Computed values

Ba6Zn6Ge3SnSi2 in P-62m by SOGGA (remark: doubtful: it includes the strain energy of another functional's geometry) → enthalpy of mixing ΔH_mix from the P-6m2 end members Ba2Zn2GeSn and Ba2Zn2GeSi -2.215 meV atom⁻¹